At the PBE level, Cl$_2$FeGd$_4$Mn (P3m1, trigonal) shows a density of 6.17 g/cm³, a cohesive energy of 4.08 eV/atom and a states at Fermi level of 0.841 per eV per atom.

According to r2SCAN, Ga$_2$Lu$_2$O$_7$Sr (I4/mmm, tetragonal) has a net moment of 0.0 μB/atom.

At the r²SCAN+rVV10 level, CrMnO$_4$ (I4$_1$md, tetragonal) shows a density of 5.12 g/cm³, an energy above competing phases of 17 meV/atom, a cohesive energy of 5.24 eV/atom and a states at Fermi level of 0.14 per eV per atom.

At the r2SCAN level, Ga$_8$MnSc$_2$ (P4/mmm, tetragonal) shows a density of 6.34 g/cm³, an energy above competing phases of 8 meV/atom, a cohesive energy of 3.51 eV/atom and a states at Fermi level of 0.35 per eV per atom.

According to DD-r²SCANH with spin-orbit coupling, CsO$_3$Ta (R3m, rhombohedral) has an excess of the least direct gap over the band gap by DD-r2SCANH of 0.18 eV.

According to r2SCAN, Ni$_4$P$_2$U (P4$_2$/mnm, tetragonal) has a largest atomic moment of 1.80 μB, a magnetisation of 0.00 T, a size of the spin polarisation at Fermi level of 0.0 % and a lead of parallel spins over the best other order of -30 meV per magnetic atom.

According to HSE06, BaLu$_2$S$_4$ (Amm2, orthorhombic) has a theoretical band gap of 2.7 eV.

At the r2SCAN level, AgBr$_3$Cs (C222$_1$, orthorhombic) shows a theoretical least direct gap of 0.25 eV.